First-principles data

Within transition-state theory on ωB97M-V//r²SCAN+rVV10, the reaction [C2H5O]* + HfCl4 → Cl* + [C2H5O]HfCl3 at a full inhibitor layer of ethanol (bound by EtOH + OH* → C2H5O* + H2O; 5.9 per nm²) on amorphous HfO2 with 6.7 OH/nm² (1.19 nm² cell, gas at 10 Pa) (remark: not checked against measurements; from a constrained structure, not a true saddle; in the adsorbed product the ligand only bridges to the surface; one patch of a glass that a learned potential made; the top may be a constrained point on the way into the layer; with estimated vibrations) is found to have a log₁₀ of the net reaction rate per surface site (s⁻¹) at 150 °C, side reactions ignored of 0.6, a log₁₀ of the net reaction rate per surface site (s⁻¹) at 250 °C, side reactions ignored of 0.3 and a log₁₀ of the net reaction rate per surface site (s⁻¹) at 350 °C, side reactions ignored of 0.2. The reaction N-H* + MoO2Cl2 → N-MoO2Cl* + HCl at a full inhibitor layer of methanesulfonic acid (bound by MeSO3H + NH2* → CH3SO3* + NH3; 3.4 per nm²), less one molecule per cell, on amorphous Si3N4 with 4.3×10¹⁴ cm⁻² NH2 and 4.3×10¹⁴ cm⁻² NH (1.16 nm² cell, gas at 10 Pa) was studied in transition-state theory on optB88-vdW//r²SCAN+rVV10 (remark: not checked against measurements; its edge-sharing tetrahedra may be unusually reactive; one patch of a glass that a learned potential made; the slab has a lower form; with estimated vibrations), where its log₁₀ of the net reaction rate per surface site (s⁻¹) at 250 °C, side reactions ignored equals -5.1, its log₁₀ of the net reaction rate per surface site (s⁻¹) at 400 °C, side reactions ignored equals -4.3 and its log₁₀ of the net reaction rate per surface site (s⁻¹) at 550 °C, side reactions ignored equals -3.6. Within transition-state theory on r²SCAN+rVV10, the reaction O-H* + Ta(NMe2)5 → O-Ta(NMe2)4* + HNMe2 (Ta(NMe2)5 = pentakis(dimethylamido)tantalum) at a full inhibitor layer of (dimethylamino)trimethylsilane (bound by SiMe3(NMe2) + H* → SiC3H9* + C2H7N; 2.8 per nm²), less one molecule per cell, on amorphous SiO2 with 4.1 OH/nm² (1.45 nm² cell, gas at 10 Pa) (remark: not checked against measurements; one patch of a glass that a learned potential made; the slab has a lower form; with estimated vibrations) is found to have a log₁₀ of the net reaction rate per surface site (s⁻¹) at 150 °C, side reactions ignored of -5.1, a log₁₀ of the net reaction rate per surface site (s⁻¹) at 250 °C, side reactions ignored of -5.0 and a log₁₀ of the net reaction rate per surface site (s⁻¹) at 350 °C, side reactions ignored of -4.9. Within transition-state theory on rev-vdW-DF2//r²SCAN+rVV10, the reaction HfCp(NMe2)3 → Hf(C5H5)(NMe2)2* + NMe2* (HfCp(NMe2)3 = (cyclopentadienyl)tris(dimethylamido)hafnium) at a full inhibitor layer of 1-hexyne (bound by BuCCH → C6H9* + ½ H2; 6.3 per nm²) on Ru(0001) (clean surface) (1.57 nm² cell, gas at 10 Pa) (remark: not checked against measurements; a surface atom is drawn up, over an unknown barrier; from a constrained structure, not a true saddle; the final products' energy is unknown; with estimated vibrations) is found to have a log₁₀ of the net reaction rate per surface site (s⁻¹) at 150 °C, side reactions ignored of -116.8, a log₁₀ of the net reaction rate per surface site (s⁻¹) at 250 °C, side reactions ignored of -95.8 and a log₁₀ of the net reaction rate per surface site (s⁻¹) at 350 °C, side reactions ignored of -81.6. The reaction Mo(NtBu)2(NMe2)2 → Mo(NtBu)(NMe2)2* + NtBu* (Mo(NtBu)2(NMe2)2 = bis(tert-butylimido)bis(dimethylamido)molybdenum) at a full inhibitor layer of butanal (bound by butanal → C4H7O* + ½ H2; 4.0 per nm²) on bare W(110) (1.48 nm² cell, gas at 10 Pa) was studied in transition-state theory on rev-vdW-DF2//r²SCAN+rVV10 (remark: not checked against measurements; from a constrained structure, not a true saddle; its electronic state is in doubt; the final products' energy is unknown; with estimated vibrations), where its log₁₀ of the net reaction rate per surface site (s⁻¹) at 150 °C, side reactions ignored equals -81.1, its log₁₀ of the net reaction rate per surface site (s⁻¹) at 250 °C, side reactions ignored equals -66.9 and its log₁₀ of the net reaction rate per surface site (s⁻¹) at 350 °C, side reactions ignored equals -57.2. The reaction Hf(NEtMe)4 → C12H31HfN4* + H* (by C-H scission; Hf(NEtMe)4 = tetrakis(ethylmethylamido)hafnium) at a full inhibitor layer of butanethiol (bound by BuSH → C4H9S* + ½ H2; 6.1 per nm²) on Cu(111) (clean surface) (1.48 nm² cell, gas at 10 Pa) was studied in transition-state theory on r²SCAN+rVV10 (remark: not checked against measurements; a surface atom is drawn up, over an unknown barrier; from a constrained structure, not a true saddle; the final products' energy is unknown; with estimated vibrations), where its log₁₀ of the net reaction rate per surface site (s⁻¹) at 150 °C, side reactions ignored equals -37.5, its log₁₀ of the net reaction rate per surface site (s⁻¹) at 250 °C, side reactions ignored equals -31.1 and its log₁₀ of the net reaction rate per surface site (s⁻¹) at 350 °C, side reactions ignored equals -26.8. Within transition-state theory on optB88-vdW//r²SCAN+rVV10, the reaction butanal → C4H8O(H)* (in which the surface's Si-H bond parts, with what it took from the surface in brackets) on Si(100)-(2×1):H with one H per dimer atom (1.18 nm² cell, gas at 10 Pa) (remark: r2SCAN+rVV10 missed its lab check on sticking probabilities; with estimated vibrations) is found to have a log₁₀ of the net reaction rate per surface site (s⁻¹) at 150 °C, side reactions ignored of -10.4, a log₁₀ of the net reaction rate per surface site (s⁻¹) at 250 °C, side reactions ignored of -8.6, a log₁₀ of the net reaction rate per surface site (s⁻¹) at 350 °C, side reactions ignored of -7.3 and a log₁₀ of the net reaction rate per surface site (s⁻¹) at 450 °C, side reactions ignored of -6.4. Within transition-state theory on HSE06-D3(BJ)//r²SCAN+rVV10, the reaction ethanedithiol → C2H5S2* + H* (by S-H scission; ethanedithiol = 1,2-ethanedithiol) on amorphous Al2O3 with 7.2 OH/nm² (1.11 nm² cell, gas at 10 Pa) (remark: r2SCAN+rVV10 missed its lab check on sticking probabilities; one patch of a glass that a learned potential made; the product can fall back, so it assumes a further step that takes 1 s; the slab has a lower form; with estimated vibrations) is found to have a log₁₀ of the net reaction rate per surface site (s⁻¹) at 150 °C, side reactions ignored of -5.3, a log₁₀ of the net reaction rate per surface site (s⁻¹) at 250 °C, side reactions ignored of -7.3, a log₁₀ of the net reaction rate per surface site (s⁻¹) at 350 °C, side reactions ignored of -8.6 and a log₁₀ of the net reaction rate per surface site (s⁻¹) at 450 °C, side reactions ignored of -9.6. The reaction O-H* + Ru(tmm)(CO)3 → O-Ru(CO)3(tmm·H)* (Ru(tmm)(CO)3 = tricarbonyl(trimethylenemethane)ruthenium) at a full inhibitor layer of (dimethylamino)trimethylsilane (bound by SiMe3(NMe2) + H* → SiC3H9* + C2H7N; 2.7 per nm²) on amorphous WO3 surface bearing 4.1 OH groups per square nanometer, a model of the native oxide on W metal (1.46 nm² cell, gas at 10 Pa) was studied in transition-state theory on ωB97M-V//r²SCAN+rVV10 (remark: not checked against measurements; a higher saddle may lie on the way; one patch of a glass that a learned potential made; the product can fall back, so it assumes a further step that takes 1 s; with estimated vibrations), where its log₁₀ of the net reaction rate per surface site (s⁻¹) at 150 °C, side reactions ignored equals -38.9, its log₁₀ of the net reaction rate per surface site (s⁻¹) at 250 °C, side reactions ignored equals -34.2 and its log₁₀ of the net reaction rate per surface site (s⁻¹) at 350 °C, side reactions ignored equals -30.9. Within transition-state theory on optB88-vdW//r²SCAN+rVV10, the reaction SiMe3(NHSiMe3) → C6H18NSi2* + H* (by C-H scission, with the H going to the surface's N; SiMe3(NHSiMe3) = hexamethyldisilazane) on bare TiN(100) (1.16 nm² cell, gas at 10 Pa) (remark: r2SCAN+rVV10 missed its lab check on sticking probabilities; the product can fall back, so it assumes a further step that takes 1 s; with estimated vibrations) is found to have a log₁₀ of the net reaction rate per surface site (s⁻¹) at 150 °C, side reactions ignored of -13.0, a log₁₀ of the net reaction rate per surface site (s⁻¹) at 250 °C, side reactions ignored of -13.1, a log₁₀ of the net reaction rate per surface site (s⁻¹) at 350 °C, side reactions ignored of -13.2 and a log₁₀ of the net reaction rate per surface site (s⁻¹) at 450 °C, side reactions ignored of -13.2. The reaction [C2H5O]* + Mo(cht)(CO)3 → [C2H5O]Mo(cht)(CO)2* + CO (Mo(cht)(CO)3 = tricarbonyl(cycloheptatriene)molybdenum) at a full inhibitor layer of ethanol (bound by EtOH → C2H5O* + ½ H2; 5.9 per nm²) on Mo(110) (clean surface) (1.54 nm² cell, gas at 10 Pa) was studied in transition-state theory on optB88-vdW//r²SCAN+rVV10 (remark: not checked against measurements; a spectator ligand has slipped on or left its metal; from a constrained structure, not a true saddle; the constraint may raise the top; with estimated vibrations), where its log₁₀ of the net reaction rate per surface site (s⁻¹) at 150 °C, side reactions ignored equals -27.7, its log₁₀ of the net reaction rate per surface site (s⁻¹) at 250 °C, side reactions ignored equals -23.2 and its log₁₀ of the net reaction rate per surface site (s⁻¹) at 350 °C, side reactions ignored equals -20.2. Within transition-state theory on optB88-vdW//r²SCAN+rVV10, the reaction O-H* + HfCpCl3 → O-HfCl3* + CpH (HfCpCl3 = trichloro(cyclopentadienyl)hafnium) on hydroxylated monoclinic ZrO2(-111), with 4.5 bridging OH per nm² (1.33 nm² cell, gas at 10 Pa) (remark: r2SCAN+rVV10 missed its lab check on sticking probabilities; a higher saddle may lie on the way; includes a rearrangement of the surface) is found to have a log₁₀ of the net reaction rate per surface site (s⁻¹) at 150 °C, side reactions ignored of 3.3, a log₁₀ of the net reaction rate per surface site (s⁻¹) at 250 °C, side reactions ignored of 4.1, a log₁₀ of the net reaction rate per surface site (s⁻¹) at 350 °C, side reactions ignored of 4.1 and a log₁₀ of the net reaction rate per surface site (s⁻¹) at 450 °C, side reactions ignored of 4.0. Within transition-state theory on HSE06-D3(BJ)//r²SCAN+rVV10, the reaction O-H* + MoO2Br2 → O-MoO2Br* + HBr on amorphous TiO2 with 4.1 OH/nm² (1.46 nm² cell, gas at 10 Pa) (remark: r2SCAN+rVV10 missed its lab check on sticking probabilities; a higher saddle may lie on the way; a lower path may exist; one patch of a glass that a learned potential made) is found to have a log₁₀ of the net reaction rate per surface site (s⁻¹) at 150 °C, side reactions ignored of 4.2, a log₁₀ of the net reaction rate per surface site (s⁻¹) at 250 °C, side reactions ignored of 4.1, a log₁₀ of the net reaction rate per surface site (s⁻¹) at 350 °C, side reactions ignored of 4.1 and a log₁₀ of the net reaction rate per surface site (s⁻¹) at 450 °C, side reactions ignored of 4.1.